Calculated properties

formula	system	theory	distance from the sheet's mid-plane [Å]	Bader partial charge of cobalt [e]	Hirshfeld magnetic moment of Co [μB]	total spin magnetic moment [μB]	shortest Co-C distance [Å]	structural deformation energy of the sheet [eV]
free-standing defect-free graphene with one Co adatom, at 6% biaxial tensile strain	at the top of the penetration barrier	r²SCAN+rVV10	0.44	0.75	0.86	1	1.79	6.94